DFT results

At the r²SCAN with independent particles and r²SCANh's gap, at 589 nm level, LiNbO2 [P63/mmc] (gap: own, wavelength: 589, thickness: 500) shows a refractive index at 589 nm, if that lies below the direct gap of 3.127 and a birefringence at 589 nm, if that lies below the direct gap of 1.360.

According to r²SCAN with independent particles and HSE06's gap, at 589 nm, In2 O7 Ti2 [C2/m] (gap: HSE06, wavelength: 589, thickness: 500) has a refractive index at 589 nm, if that lies below the direct gap of 2.021 and a birefringence at 589 nm, if that lies below the direct gap of 0.066.

At the r²SCAN+U with independent particles and r²SCAN+U's gap, at 589 nm level, Cr1 Ge1 O5 Tb1 [Pbam] (gap: own, wavelength: 589, thickness: 500) (remark: 4f levels left out) shows a refractive index at 589 nm, if that lies below the direct gap of 2.144 and a birefringence at 589 nm, if that lies below the direct gap of 0.082.

At the r²SCAN with independent particles and HSE06's gap, at 589 nm level, ZnAl2O4 spinel [Fd-3m] (gap: HSE06, wavelength: 589, thickness: 500) shows a refractive index at 589 nm, if that lies below the direct gap of 1.748 and a birefringence at 589 nm, if that lies below the direct gap of 0.000.